a bilayer of α-In2Se3 (fourfold side up) on α-In2Se3 (fourfold side down) midway between AbBcA BaCcB and AbBcA CbAaC stacking, at -2% biaxial strain, sites lettered from the bottom, anions in capitals
functional: HSE06-D3(BJ) on r2SCAN+rVV10 geometries
remark: not checked against measurements; a layer's own planes slip at some shifts, so it may keep its form only by symmetry; sensitive to the layer spacing, which this method didn't relax
relative stacking energy (AbBcA BaCcB set to zero): 30.88 meV per unit cell